orthorhombic Nb2O5 (Pmmn), (010) surface, 12.9 Å film
functional: PBEsol
conduction band minimum below the vacuum level: 4.6 eV
measured: Nb2O5 (phase not stated): electron affinity = 4.25 eV (from conduction band minimum versus vacuum)

CuPt-ordered InAlP2 (R3m), (11-20) surface, 4.0 Å film
functional: PBEsol
conduction band minimum below the vacuum level: 3.8 eV

WVS4 (P-6m2), Nb substituting for W, 1 in 4
functional: r2SCAN
electronic DOS in a window of about ±0.4 eV centered on the Fermi energy: 0.272 states/eV per atom
near-E_F spin polarization: -24.50 %
net spin magnetic moment per cell: 3.877 Bohr magnetons
highest spin moment of any atom: 0.892 Bohr magnetons

rhombohedral B2NP (R3m)
functional: PBEsol
lowest zone-center optical phonon frequency (negative if imaginary): 289.3 cm^-1